Simulation summary

| Crystal | Space group | System | Functional | net spin moment [μ_B/atom] |
|---|---|---|---|---|
| rhombohedral Co4NiAl3 | R3m | (11-20)-oriented surface, 5.2 Å film | PBEsol | 0.74 |
| tetragonal VNbO4 | P-421m | (1 0 0)-oriented surface, 7.0 Å film | PBEsol | 0.22 |
| rhombohedral LaFeSi2 | R-3m | (11-20)-oriented surface, 3.9 Å film | PBEsol | 0.63 |
| orthorhombic BaSr2RhO5 | Immm | (0 1 0)-oriented surface, 8.9 Å film | optPBE-vdW | 0.11 |